DFT results

| crystal | theory | energy referenced to the starting point [eV] |
|---|---|---|
| SiC: 4H-SiC with 1 C, 1 N and 1 O added, and 2 Si removed, structure 9a68c6 | PBEsol | -14.22 |
| HfO2: polar orthorhombic HfO2 with 1 La, 1 O, 1 Y and 2 H added, and 2 Hf removed, in charge state −2, structure a08b30 | PBEsol | -1.84 |
| Si: silicon with 1 B added and 3 Si removed, in charge state −2, structure a3fa1b | PBEsol | 0.71 |
| SiO2: α-quartz with 2 C, 1 N and 1 H added, and 2 Si removed, structure 31d43c | PBEsol | -0.23 |
| In2O3: In2O3 with 2 Sn added and 3 In removed, in charge state −1, structure 947994 | PBEsol | -0.15 |
| GaN: GaN with 1 C, 1 Mg and 1 H added, and 1 Ga and 1 N removed, in charge state −1, structure 5e4e42 | PBEsol | -0.42 |
| AlN: AlN with 1 C and 2 O added, and 2 N removed, structure c5cc3f | PBEsol | -0.45 |
| TiN: the TiN(001) surface with 1 N, 1 Si and 1 Ti added, structure db3aab | DFT-r2SCAN | -0.48 |